We ran r²SCAN+SOC on a (110) slab of MgRhCuSn in F-43m, No. 216 (11.1 Å film) (remark: doubtful: it includes the strain energy of another functional's geometry) and found that its specific surface energy is 0.99 J m-2. We ran r²SCAN on Sr substituting for Eu in EuIrAl4Si2 in P4/mmm (1 in 4) and found that its density of states N(E) averaged over approximately E_F ± 0.4 eV is 0.396 states/eV per atom, its spin polarisation in the vicinity of the Fermi level is 42.78 %, its net spin magnetisation per cell is 20.45 Bohr magnetons and its highest spin moment of any atom is 6.828 Bohr magnetons. When a (001) slab of PtAu₅Cu₆ in Immm, No. 71 (5.9 Å film) is calculated with GGA-PBEsol, the work function is 5.02 eV. When Mg₅ZnGa₆ in Immm, No. 71 is calculated with r²SCAN, the cell length a is 4.199 Å, the cell length b is 8.114 Å and the c lattice constant is 12.67 Å. We ran LDA on a (110) slab of MgPtCuIn in F-43m, No. 216 (4.5 Å film) and found that its density of states N(E) averaged over approximately E_F ± 0.2 eV is 0.497 states/eV per atom. When CaYAgTe₃ in Cmcm, No. 63 is calculated with r²SCAN, the harmonic average of the effective mass of holes over crystal directions is 0.410 m₀. When Sb₂SnTeSe₄ in P1, No. 1 is calculated with r²SCAN+D3(BJ), the volume per atom is 33.9 Å^3/atom. When Ti₆V₆Mn₂Cu in Fmmm, No. 69 is calculated with r²SCAN+rVV10 (remark: doubtful: it includes the strain energy of another functional's geometry), the ΔH_mix relative to Ti₂V₂Mn (I4/mmm) and Ti₂V₂Cu (I4/mmm) is 4.962 meV/atom.